DFT results

Q: What does rev-vdW-DF2 give for the Al<sub>3</sub>Ti(110) slab with one S atom substituted at the Ti site 4.0 Å below its Al-terminated surface (sulfur relaxes away from the ideal site)?
A: The S z-coordinate relative to the top atoms of the clean slab (positive towards vacuum) is -2.84 Å, the off-centre displacement of the sulfur atom is 1.35 Å, the closest sulfur–aluminum contact distance is 2.40 Å, the closest sulfur–titanium contact distance is 2.54 Å, the S Bader charge is -1.71 e and the maximum host-atom displacement is 0.65 Å.